According to PBE0-D3(BJ), gaseous Ni(hfac)2 (hfac: hexafluoroacetylacetonato) (remark: a ground state's spin is unsure) has a minimum Ni-O distance from the central atom to a ligand of 1.910 Å, a longest Ni-O bond length, centre to ligand of 1.926 Å, an IAO partial charge of the central Ni atom of 1.34 e and a QTAIM charge on the central Ni of 1.36 e.
At the ωB97X-D3(BJ) level, gaseous NiO(OH)⁻ (triplet, anion of: hydroxooxonickel) shows a shortest Ni–O bond length (central atom to ligand) of 1.644 Å, a maximum centre-to-ligand Ni–O distance of 1.827 Å and a θ_O-Ni-O of 180 degrees.